Computed values

monoclinic HfO2 in P21/c, Mg on Hf's site next to interstitial Cu / HSE06 (remark: the host may rearrange around Mg_Hf(+2)) / binding energy (positive if they attract) (Fermi level at the host's own trapped hole's level) -0.35 eV